Computed values

We ran TASK on near-interface oxygen vacancy in a-Y2O3/a-SiO2 (within a-SiO2, 3.0 Å beyond interface 1, first shell of 2 Si) (remark: one site in one model; a nearby site is lower; a lower state of another sort isn't counted; includes a wider rearrangement of the stack; not converged with the cell's size; the same calculation in HSE06 missed its lab check) and found that its transition level above valence band of amorphous Y2O3 (+2/0) is 1.54 eV.